MACE-MPA-0 (machine-learned potential) predicts that Ti2GaAl (P4/mmm) has a cell volume per atom of 15.9 Å³ per atom. GGA-PBEsol predicts that TaSiC2 (No. 156) has a formation enthalpy of 0.03 eV/atom. LDA gives Ge2Sc2STe4 (No. 8) a cell volume per atom of 26.3 Å³ per atom. LDA gives In3P2As (No. 8) (ordered Cm structure with 39% unlike-atom pairs) (remark: doubtful: it includes the strain energy of another functional's geometry) a formation enthalpy of -0.20 eV/atom.